According to DFT (PBE), GeTa2C2Sn (P3m1) has a formation energy of 0.38 eV per atom. According to MACE-MPA-0 (machine-learned potential), CdSnS2 (P4mm) (remark: doubtful: it includes the strain energy of another functional's geometry) has a formation energy of -0.27 eV per atom. According to DFT (PBE), NaAuO (P4/mmm) has a formation energy of -0.66 eV per atom. According to RPBE, L12 Pt3Zn (Pm-3m) (remark: doubtful: it includes the strain energy of another functional's geometry) has a formation energy of -0.36 eV per atom. According to DFT-LDA, Mn3FeNi12 (P4/mmm) has a formation energy of -0.03 eV per atom. At the AM05 level, LiNa2CuTe2 (P-6m2) shows a formation energy of -0.66 eV per atom. According to DFT (PBEsol), PbGe9 (Imm2) has a formation energy of 0.08 eV per atom. According to PBE+D3(BJ), MoNbSe4 (P-6m2) has a formation energy of -0.75 eV per atom. According to DFT (PBE), HfZr2N3 (P-3m1) has a formation energy of -1.74 eV per atom. At the SevenNet-0 (machine-learned potential) level, Ti2Mo2Co5Ni (P4/mmm) shows a formation energy of -0.15 eV per atom. According to RPBE, SnGeSiTe6 (Cc) (remark: doubtful: it includes the strain energy of another functional's geometry) has a formation energy of -0.02 eV per atom. At the r2SCAN meta-GGA level, SrBa2F6 (P-3m1) shows a formation energy of -4.19 eV per atom. According to DFT (PBE), Na4SiCO6 (C2) has a formation energy of -1.89 eV per atom. At the DFT (PBEsol) level, KYSi2O6 (I-42m) shows a formation energy of -2.69 eV per atom. According to SevenNet-0 (machine-learned potential), YRh5 (P6/mmm) has a formation energy of -0.32 eV per atom. According to DFT-LDA, CrPC (R-3m) (remark: doubtful: it includes the strain energy of another functional's geometry) has a formation energy of 0.42 eV per atom. At the r2SCAN meta-GGA level, LiPt (Pm-3m) (remark: doubtful: it includes the strain energy of another functional's geometry) shows a formation energy of -0.49 eV per atom. At the DFT (PBEsol) level, Cd6S3Se2Te (P2/m) shows a formation energy of -0.43 eV per atom. According to DFT (PBEsol), TiSi2 (I4/mmm) has a formation energy of -0.47 eV per atom. As measured, TiSi2 (Fddd) has a formation enthalpy of -42.9 kcal/mol (298 K). According to DFT (PBEsol), KScHf2Se6 (Amm2) has a formation energy of -1.16 eV per atom. According to PBE+D3, Ca3Ag3P2As (P-6) (remark: doubtful: it includes the strain energy of another functional's geometry) has a formation energy of -0.87 eV per atom. According to PET-OMat-S (machine-learned potential), CuCoAl2 (I4/mmm) has a formation energy of -0.39 eV per atom. According to DFT (PBE), Al2NP (R3m) has a formation energy of -0.67 eV per atom. According to r2SCAN meta-GGA, TaCuBr2F (Pmmm) has a formation energy of -0.71 eV per atom. According to optB88-vdW, TaMoSe3Te (P3m1) has a formation energy of -0.56 eV per atom. At the MACE-MPA-0 (machine-learned potential) level, YSi2NbO8 (I-4m2) shows a formation energy of -3.00 eV per atom. At the RPBE level, LiNbO3-type ZnTiO3 (remark: doubtful: it includes the strain energy of another functional's geometry) shows a formation energy of -2.21 eV per atom. As measured, ZnTiO3 (R-3) has a formation enthalpy of -309.1 kcal/mol (298 K). According to PET-OMAD-S (machine-learned potential), W3MoS8 (P-6m2) (remark: doubtful: it includes the strain energy of another functional's geometry) has a formation energy of -0.92 eV per atom. According to r2SCAN+D3(BJ), GeSiN2O (Cc) (remark: doubtful: it includes the strain energy of another functional's geometry) has a formation energy of -1.30 eV per atom. At the r2SCAN meta-GGA level, Al3C2Si (P6_3/mmc) shows a formation energy of 0.10 eV per atom. According to DFT (PBE), monoclinic CoGe (C2/m) (remark: doubtful: it includes the strain energy of another functional's geometry) has a formation energy of -0.18 eV per atom. At the r2SCAN meta-GGA level, HfTiV2O8 (P2) (remark: doubtful: it includes the strain energy of another functional's geometry) shows a formation energy of -3.01 eV per atom.